DFT results

| crystal | space group | case | functional | remark | result |
|---|---|---|---|---|---|
| amorphous In-Ga mixed oxide with a molar In-to-Ga ratio of 1:5 | - | O atom (bonded to 3 Ga; to 2 Ga without the defect; 3.50 Å from the defect) at interstitial H (charge +1; as a hydroxyl; nearest metals Ga at 2.3 Å, Ga at 2.5 Å, Ga at 2.6 Å, Ga at 2.7 Å and Ga at 2.9 Å) | r²SCAN | such values missed their lab check; a learned potential made the glass | quadrupole coupling C_Q of ¹⁷O 6.01 MHz; field-gradient asymmetry η 0.41 |
| bare (100) face of TiN | - | surface N atom (bonded to 5 Ti, and to Si of the adsorbate; level with the adsorbate-free surface's top heavy atom) beside intact adsorbed SiH2, coverage = 0.86/nm2 | RPBE ΔSCF on r2SCAN+rVV10 geometries | its lab check passed, but had no case like this | core-level N 1s binding energy (from the Fermi level, calibrated to one measured line) 397.49 eV; core-level N 1s binding-energy shift (relative to the substrate's own line) 0.27 eV |
| diffusion of subsurface N toward the Rh(100) surface | - | least tightly bound of 3 adsorbed N per cell (5.2 per nm²), returning to its most stable surface site from its most stable site up to 2.15 Å below, with the others kept on the surface | rev-vdW-DF2 | not checked against measurements | overall barrier (without zero-point energy) 0.13 eV; zero-point correction to the barrier -0.03 eV; rate prefactor (300 °C) 8.6e+12 s⁻¹ |
| Zr monomer on Ir(111) | - | - | transition-state theory on RPBE with r2SCAN+rVV10's prefactor | the same calculation in r2SCAN+rVV10 missed its lab check on barriers | rate per path of hopping in the easiest direction (25 °C) 1e+06 s⁻¹; rate per path of hopping in the easiest direction (100 °C) 2e+07 s⁻¹; rate per path of hopping in the easiest direction (250 °C) 5.8e+08 s⁻¹; rate per path of hopping in the easiest direction (400 °C) 3.8e+09 s⁻¹ |
| a-As$_2$Se$_3$ | - | reaction As-Se + NH3 → As-NH2 + H-Se of one molecule with one As-Se bond, product state for one 2.46 Å As–Se bond chosen for a low-energy transition state, attacked As bonded to 3 Se, leaving Se bonded to 2 As with a bond angle of 91° | r2SCAN+rVV10 | a learned potential made the glass | distance from the attacked As to the leaving Se 3.60 Å; distance from the attacked As to the molecule's N 1.87 Å; distance from the molecule's N to the transferred H 3.08 Å; distance from the leaving Se to the transferred H 1.49 Å |
| P on Si's site with added H near the interface of HfO2/SiO2 on Si(001) | - | 7.2 Å deep in Si, interface 1, top SiO$_2$/Si(001) interface | HSE | one site in one model; the passivant doesn't stay bonded at the defect; not checked against measurements | passivation reaction energy (negative if exothermic) exchanging atoms with H2 molecules (Fermi level at mid-gap of Si) 1.20 eV |
| interstitial Si near the interface of SiO2 on Si(001) (model 3) | - | d = 5.4 Å into Si from interface 1, 4-fold Si coordination for q = +2, 4-fold for q = -1 | HSE | one site in one model; the defect moves or rebonds away from this site | net spin moment (charge state 0) 0.00 μB; length of the Si atom's shortest bond, to Si (charge state 0) 2.314 Å; intrinsic atomic orbital (IAO) charge of the Si atom (charge state 0) -0.09 e |
| oxygen interstitial close to the amorphous HfO$_2$/amorphous InGaZn$_4$O$_7$ interface | - | d = 2.4 Å from interface 1 into a-HfO$_2$, first shell: 3 Hf / 1 O (charge +2), 4 Hf (charge -2) | TASK | one site in one model; includes a wider rearrangement of the stack; the defect moves or rebonds away from this site; not converged with the cell's size; the same calculation in HSE06 missed its lab check | effective correlation energy U (charge -1) -1.61 eV |
| SiO$_2$(101) (α-cristobalite, 4.9 NH$_2$/nm²) | - | band of the antisymmetric Hf-Cl stretch of Cl bonded to Hf (mixed with the symmetric Hf-N stretch of NH2 bonded to Hf and Si; one mode per cell) at the reacting site after the step N-H* + HfCl4 → N-HfCl3* + HCl, simulation cell of 1.6 nm² | GGA-PBEsol | one of several forms of this termination; the product may have lower forms | mean length of the stretching bonds 2.406 Å |
| amorphous In-Ga-Zn oxide (In:Ga:Zn = 1:1:4) | - | Zn atom (with a share of the trapped electrons; neighbours O at 1.97, 2.05 and 2.07 Å; nearest metal Zn at 2.50 Å; 1.58 Å from the defect) at an O vacancy with one H 2.9 Å away (charge -1; as H on metal; the missing O was bonded to 4 Zn; the metals nearest to the vacant site are Zn at 1.1 Å, Zn at 1.6 Å, Zn at 2.2 Å, Zn at 3.2 Å and Zn at 3.3 Å) | r²SCAN | such values missed their lab check; a learned potential made the glass; metals trap two of the electrons, and in HSE06 such forms are almost never as stable as charge +1; includes a lasting rearrangement of the glass | quadrupole coupling C_Q of ⁶⁷Zn -11.6 MHz; field-gradient asymmetry η 0.07 |
| decomposition of SiCl$_2$* to SiCl* + Cl* over silicon-terminated CoSi$_2$(111) with preadsorbed oxygen (10.8 atoms/nm²) | - | A = 1.12 nm² | r2SCAN+rVV10//rev-vdW-DF2 | the same calculation in rev-vdW-DF2 missed its lab check on clean surfaces' barriers; the layer has a lower arrangement that the search missed; the surface itself rearranges; the layer rearranges into a lower form than its reference; may include a further rebuilding of the surface; only an estimate, as no saddle converged | energy of the transition state relative to the gas-phase reactant -2.15 eV; energy of the transition state less that on the clean surface, both relative to the gas -0.20 eV |
| m-HfO$_2$ | - | Ba$_{Hf}$–Ti$_{Hf}$ complex, charge -1, spin 1/2, about C1 symmetry, nucleus: Hf with 7 O at 2.04 to 2.20 Å, 2.15 Å from the atom with the most spin | HSE | this charge is never the stable one; the isotropic part lacks core polarization | isotropic ¹⁷⁷Hf hyperfine coupling a -11.2 MHz; axial ¹⁷⁷Hf hyperfine coupling b (A∥ = a + 2b) -0.59 MHz |
| amorphous In-Zn mixed oxide with a molar In-to-Zn ratio of 1:3 | - | Zn atom (bonded to 4 O; 2.52 Å from the defect) at interstitial H (charge +1; as a hydroxyl; nearest metals Zn at 2.4 Å, Zn at 2.5 Å, In at 2.6 Å, In at 2.9 Å and Zn at 2.9 Å) | LAK on r2SCAN geometries | such values missed their lab check; a learned potential made the glass; includes a lasting rearrangement of the glass | quadrupole coupling C_Q of ⁶⁷Zn -20.7 MHz |
| initially bare Cu(100), then modified (added Cl: 3.9 per nm²) | - | recoil ejection of Cu from the surface, kick along the outward normal to the Cu atom, which has 8 Cu-Cu and 1 Cu-Cl bonds to the surface and lies 1.69 Å below the highest atom, 1.01 nm² cell at 0 K, one trajectory after a recoil of 5.417 eV | r2SCAN molecular dynamics | - | force pulling the Cu back (at 137.19 fs) 0.61 eV/Å; force pulling the Cu back (at 181.85 fs) 0.33 eV/Å |
| conversion of [NbO(H$_2$PO$_4$)(OH)$_2$(H$_2$O)$_2$] to [NbO(H$_2$PO$_4$)$_2$(OH)(H$_2$O)$_2$] in water with uptake of H$_3$PO$_4$ and release of H$_2$O | - | ligand, in any protonation state: phosphate | PBE0-D3(BJ)/SMD//B3LYP-D4 with no outer waters | not checked against measurements, and ωB97M-V/SMD's mean absolute error on binding constants is 9.3 log units | log10 of the equilibrium constant at 25 °C 6.9 |
| bare TiO$_2$(101) (anatase) | - | band of the Mo-O stretch of O bonded to Mo (one mode per cell) at the reacting site before the step MoO2Cl* → MoO2* + Cl* (earlier: MoO2Cl2 dissociates at its bond to Cl), simulation cell of 1.2 nm² | r2SCAN+rVV10 | such values missed their lab check in r2SCAN+rVV10 | harmonic wavenumber 1039 cm-1 |
| amorphous In-Zn mixed oxide with a molar In-to-Zn ratio of 2:1 | - | In atom (bonded to 4 O; 3.17 Å from the defect) at an O vacancy holding two H (charge 0; as two H on metals; the missing O was bonded to 4 In; nearest metals In at 1.9 Å, In at 2.1 Å, In at 2.4 Å, In at 2.6 Å and In at 3.4 Å) | HSE06 on r2SCAN geometries | such values missed their lab check, which had only other elements; a learned potential made the glass; the sign means little, as η is near 1 | quadrupole coupling C_Q of ¹¹⁵In 276 MHz |
| a-In–Ga–Zn–O with cation ratio In:Ga:Zn = 3:2:1 | - | In atom (with a share of the trapped electrons; neighbours O at 2.20, 2.26, 2.28 and 2.36 Å; nearest metal In at 2.95 Å; 1.86 Å from the defect) at an O vacancy holding one H (charge -1; as H on metal; the missing O was bonded to 1 In, 1 Ga and 1 Zn; nearest metals In at 1.9 Å, Ga at 2.0 Å, Zn at 2.4 Å, In at 2.5 Å and Ga at 3.0 Å) | r²SCAN | a learned potential made the glass; it may ionize in a larger cell; metals trap two of the electrons, and in HSE06 such forms are almost never as stable as charge +1; includes a lasting rearrangement of the glass | gain of s electrons in the atom's sphere (relative to the same atom without the defect) 0.18 |
| ZnO(0001) (wurtzite, hydroxylated, 5.6 bridging OH/nm²) | - | surface O atom (bonded to 2 H and Zn; donating 2 H bonds to O; 0.6 Å above the adsorbate-free surface's top heavy atom) beside reacted SiH2Cl2 (split into ClH2Si (on O) and Cl (on Zn)), coverage = 0.92/nm2 | r2SCAN ΔSCF on r2SCAN+rVV10 geometries | its lab check passed, but had no case like this; the slab has an unscreened polarization field; other products may be lower | final-state (screening) part of the O 1s shift (relative to the substrate's own line) 1.79 eV |
| the aqueous cleavage of the Sn-O bond of Sn(OH)3-OSn(OH)3 (a cluster model of SnO2) by OH⁻ | - | 3 further explicit waters, etchant at 1 mol/L, hydrolysis | ωB97M-V/C-PCM//B3LYP-D4 | this method missed its lab check; includes the metal's uptake of water; the metal may hold too few waters; forms with a further bridge, which can be much lower, were left out | Gibbs energy of the reactant complex relative to the separated reactants (25 °C) -170.2 kJ/mol; Gibbs energy of the transition state relative to the separated reactants (Sn-O breaks, 25 °C) -124.6 kJ/mol; Gibbs energy of the product complex relative to the separated reactants (25 °C) -123.3 kJ/mol |
| H-adatom-decorated Ni_W in isolated 1L 2H-WSe$_2$ | - | - | rev-vdW-DF2 | not checked against measurements | formation energy when neutral (from fcc Ni, H2 gas and bcc W) 3.18 eV |
| alpha-Al2O3 | R-3c | Ce on Al's site, charge +1 | PBEsol (partly with r2SCAN force constants) + T-matrix | not checked against measurements; the defect's scattering is probably a little low; a charged defect's resonance can depend on the cell's size | lowest resonant phonon-scattering frequency (sharp or broad, from the scattering phase shifts) 2.8 THz |
| β-Si$_3$N$_4$(10$\bar{1}$0) terminated by 4.5 NH$_2$ and 4.5 NH per nm², after substitution of 3.0 NH$_2$ per nm² by Br | - | reaction NH2(surface) + 1/2 Br2(g) → Br(surface) + 1/2 N2(g) + H2(g), cell area 1.32 nm² | RPBE//r2SCAN+rVV10 | not checked against measurements | mean reaction energy (from zero up to this coverage) 0.26 eV |
| amorphous Ga-Zn oxide (Ga:Zn = 1:2) | - | O atom (bonded to 1 Ga and 3 Zn at 1.97 to 2.08 Å), defect-free, quenched sample 3 | HSE06 on r2SCAN geometries | such values missed their lab check; a learned potential made the glass | quadrupole coupling C_Q of ¹⁷O 2.52 MHz |